Calculated properties

PBEsol+SOC run on RhNi2Ag3 (P4/mmm), on the lattice of RhNi2Zn3 finished: electronic DOS in a window of about ±0.2 eV centered on the Fermi energy = 1.279 states/eV per atom, maximum site-projected spin moment = 0.488 μB, max. abs. orbital moment on a single atom = 0.056 μB
HSE06 run on Sn₂P₂TeSe (Imm2, #44) finished: electronic DOS in a window of about ±0.2 eV centered on the Fermi energy = 0.338 states/eV per atom
r2SCAN run on Ti4Al3 (P6/mmm), +3% shear strain between [1-100] and [0001] finished: electronic DOS in a window of about ±0.2 eV centered on the Fermi energy = 0.539 states/eV per atom, elastic strain energy = 4.403 meV atom⁻¹, σ_shear = 2.894 GPa
PBEsol run on CdSnAsSb (R3m), +4.5% uniaxial strain along [0001] finished: electronic DOS in a window of about ±0.2 eV centered on the Fermi energy = 0.109 states/eV per atom, elastic strain energy = 11.88 meV atom⁻¹, uniaxial stress (tension positive) = 2.655 GPa
HISS run on hexagonal Ni₃In, -2.4% uniaxial strain along [1-100] (remark: doubtful: the cell isn't fully relaxed) finished: electronic DOS in a window of about ±0.2 eV centered on the Fermi energy = 0.244 states/eV per atom, spin polarization near the Fermi level = -4.96 %, maximum site-projected spin moment = 1.003 μB, elastic strain energy = -2.754 meV atom⁻¹, uniaxial stress (tension positive) = 2.348 GPa
PBEsol run on CaAu₂As₂ (I4/mmm, #139) finished: electronic DOS in a window of about ±0.2 eV centered on the Fermi energy = 0.315 states/eV per atom, elastic stiffness c11 = 103.5 GPa, elastic stiffness c12 = 62.59 GPa, elastic stiffness c13 = 79.01 GPa, elastic stiffness c33 = 133.7 GPa, elastic stiffness c44 = -5.73 GPa
optB88-vdW run on Ca₂Sn₂SbP (P4mm, #99) finished: electronic DOS in a window of about ±0.2 eV centered on the Fermi energy = 0.250 states/eV per atom
r2SCAN run on SrAg₅ (F4̄3m, #216) finished: electronic DOS in a window of about ±0.2 eV centered on the Fermi energy = 0.463 states/eV per atom, unscreened plasma energy averaged over polarisation directions = 4.940 eV, mean ρ_0 × λ over crystal directions = 15.76 10⁻¹⁶ Ω m²
SOGGA run on MgScPdNi (F4̄3m, #216) finished: electronic DOS in a window of about ±0.2 eV centered on the Fermi energy = 0.643 states/eV per atom, mean magnitude of the group velocity on the Fermi surface = 5.447 10⁵ m/s
SCAN+rVV10 run on PdCuGa₂ (P4/mmm, #123), on the lattice of PdCuAl2 finished: electronic DOS in a window of about ±0.2 eV centered on the Fermi energy = 0.195 states/eV per atom
r2SCAN+SOC run on CsF₂ (I4/mmm, #139), +5.4% shear strain between [110] and [001] finished: electronic DOS in a window of about ±0.2 eV centered on the Fermi energy = 0.564 states/eV per atom, mean magnitude of the group velocity on the Fermi surface = 4.132 10⁵ m/s, elastic strain energy = 1.827 meV atom⁻¹, σ_shear = 0.514 GPa
r2SCAN run on TiMo₇ (P4/mmm, #123) finished: electronic DOS in a window of about ±0.2 eV centered on the Fermi energy = 0.476 states/eV per atom
r2SCAN+SOC run on NbTi₂AlB (P4/mmm, #123) finished: electronic DOS in a window of about ±0.2 eV centered on the Fermi energy = 0.562 states/eV per atom
PBEsol run on CaAg₂In (Fm3̄m, #225), at 1.5 GPa finished: electronic DOS in a window of about ±0.2 eV centered on the Fermi energy = 0.427 states/eV per atom, mean magnitude of the group velocity on the Fermi surface = 8.094 10⁵ m/s
PBEsol run on LiNiAl₂ (Fm3̄m, #225) finished: electronic DOS in a window of about ±0.2 eV centered on the Fermi energy = 0.251 states/eV per atom, mean magnitude of the group velocity on the Fermi surface = 9.197 10⁵ m/s, unscreened plasma energy averaged over polarisation directions = 6.823 eV, mean ρ_0 × λ over crystal directions = 9.999 10⁻¹⁶ Ω m²
PBEsol run on IrRhZnGa (F4̄3m, #216), +3% biaxial strain in the (110) plane, other dimensions held finished: electronic DOS in a window of about ±0.2 eV centered on the Fermi energy = 0.271 states/eV per atom, mean magnitude of the group velocity on the Fermi surface = 8.388 10⁵ m/s, elastic strain energy = 35.69 meV atom⁻¹, mean biaxial stress (tension positive) = 13.12 GPa
r2SCAN+SOC run on TiNbAu (P4/nmm), at 4 GPa finished: electronic DOS in a window of about ±0.2 eV centered on the Fermi energy = 0.853 states/eV per atom
HSE06 run on Y3HfN4 (Cmmm) finished: electronic DOS in a window of about ±0.2 eV centered on the Fermi energy = 0.124 states/eV per atom
HISS+SOC run on Ba₃Mg₂Zn (P4/mmm, #123) finished: electronic DOS in a window of about ±0.2 eV centered on the Fermi energy = 0.698 states/eV per atom
rVV10 run on V₃Pb (Pm3̄n, #223), on the lattice of V3Pt finished: electronic DOS in a window of about ±0.2 eV centered on the Fermi energy = 1.362 states/eV per atom
BLYP run on In₂AlNAs₂ (P3m1, #156), on the lattice of In2AlNSb2 finished: electronic DOS in a window of about ±0.2 eV centered on the Fermi energy = 0.145 states/eV per atom
r2SCAN run on A15 Cr₃Pt finished: electronic DOS in a window of about ±0.2 eV centered on the Fermi energy = 1.441 states/eV per atom
WC run on TiNbN₂ (I4₁/amd, #141) finished: electronic DOS in a window of about ±0.2 eV centered on the Fermi energy = 0.455 states/eV per atom
r2SCAN run on IrCu₂ (P6̄2m, #189) finished: electronic DOS in a window of about ±0.2 eV centered on the Fermi energy = 0.570 states/eV per atom